Formula & Space group & Case & Functional & Remark & Result \\
\hline
Nb$_{8}$Re & I4/mmm, No. 139 & - & GAM & - & cell volume per atom 17.7 A^3/atom \\
TiPt$_{2}$Al$_{5}$ & I4/mmm, No. 139 & - & EAM (force field) & doubtful: it relaxed to a cell whose proportions differ from the given one's by over 8% & polycrystalline shear modulus in the Voigt-Reuss-Hill approximation 38.23 GPa; Hill-averaged Young's modulus 104.2 GPa; elastic constant C$_{11}$ 186.7 GPa; elastic constant C$_{12}$ 128.2 GPa; elastic constant C$_{13}$ 106.6 GPa; elastic constant C$_{33}$ 129.4 GPa \\
K2OsBr6 & Fm-3m & - & HSE06 & doubtful: the run may have ended in a false, metastable or unconverged electronic or spin state & highest spin moment of any atom 1.544 μ_B \\
As2O2Se & I4/mmm & - & MS2 & - & mean density of states in a window of roughly ±0.2 eV centred on E$_{F}$ 0.055 states/eV per atom \\
YScAu$_{2}$Sn$_{2}$ & P3m1, No. 156 & - & r²SCAN & - & ρ$_{calc}$ 9.406 g cm⁻³; ⟨d$_{NN}$⟩ 2.825 Å; a-axis length 4.608 Å; cell length c 7.346 Å; Sn-site bond distance averaged over the first neighbor shell 3.009 Å \\
HfTiNi2Si2 & R3m & - & TM & - & cell volume per atom 14.8 A^3/atom \\
ordered TlBr$_{0.8}$I$_{0.2}$ & C2/m, No. 12 & +3% biaxial strain in the (001) plane & r²SCAN & - & a-axis length 16.28 Å; unit-cell edge length b 4.927 Å; cell length c 11.11 Å; ρ$_{calc}$ 6.227 g cm⁻³; ⟨d$_{NN}$⟩ 3.357 Å; shortest Tl nearest-neighbour distance 3.326 Å \\
Rb2AgCoCl6 & P-3m1 & - & r²SCAN & - & polycrystalline shear modulus in the Voigt-Reuss-Hill approximation 5.95 GPa; Hill-averaged Young's modulus 15.48 GPa; elastic constant C$_{11}$ 30.56 GPa; elastic constant C$_{12}$ 9.11 GPa; elastic constant C$_{13}$ 1.66 GPa \\
Rh$_{2}$Pd$_{3}$Pt$_{3}$ & C222, No. 21 & - & PET-OMAD-S (machine-learned potential) & - & polycrystalline shear modulus in the Voigt-Reuss-Hill approximation 77.83 GPa; Hill-averaged Young's modulus 211.2 GPa; Poisson's ratio (Hill) 0.357; polycrystalline longitudinal elastic wave velocity v$_{l}$ 4.673 km s⁻¹; v$_{t}$ (polycrystal) 2.205 km s⁻¹; θ$_{D}$ from the mean sound velocity 303.7 K \\
MgCd$_{2}$Zn$_{4}$Te$_{7}$ & R3m, No. 160 & +1.5% biaxial strain in the (0001) plane, other dimensions held & r²SCAN & - & directional harmonic mean hole mass ⟨1/m$_{h}$*⟩⁻¹ 0.302 m0; ΔE vs. the undeformed cell 4.067 meV/atom; average of the two in-plane principal stresses (tension taken as positive) 1.450 GPa \\
LaAu$_{2}$BiS$_{4}$ & P2/m, No. 10 & - & r²SCAN & - & ρ$_{calc}$ 7.750 g cm⁻³; ⟨d$_{NN}$⟩ 2.678 Å; a-axis length 7.076 Å; unit-cell edge length b 4.043 Å; cell length c 7.321 Å; β (conventional cell) 117.1 degrees \\
ordered K$_{0.6}$Na$_{0.4}$Br & I4/mmm, No. 139 & - & MACE-MPA-0 (machine-learned potential) & - & lowest optical phonon frequency at Γ (imaginary shown as negative) 28.23 cm⁻¹ \\
Pt$_{4}$Si$_{5}$ & I4/mmm, No. 139 & - & MACE-MPA-0 (machine-learned potential) & doubtful: it relaxed to a cell whose proportions differ from the given one's by over 8% & elastic constant C$_{11}$ 222.0 GPa; elastic constant C$_{12}$ 187.3 GPa; elastic constant C$_{13}$ 123.6 GPa; elastic constant C$_{33}$ 109.0 GPa; elastic constant C$_{44}$ -114.8 GPa \\
Ca$_{3}$NbFe$_{2}$S$_{9}$ & P$\bar{3}$m1, No. 164 & - & PBEsol & - & mean density of states in a window of roughly ±0.4 eV centred on E$_{F}$ 0.526 states/eV per atom; spin polarization near the Fermi level -29.94 %; highest spin moment of any atom 2.428 μ_B \\
Ba$_{2}$ZrGeO$_{6}$ & P4/mmm, No. 123 & - & SevenNet-0 (machine-learned potential) & - & formation energy -2.72 eV per atom \\
CrMoP$_{2}$ & P$\bar{6}$m2, No. 187 & P-6m2 order with 19% unlike pairs & r²SCAN & - & ρ$_{calc}$ 6.532 g cm⁻³; ⟨d$_{NN}$⟩ 2.363 Å; a-axis length 3.166 Å; cell length c 24.59 Å \\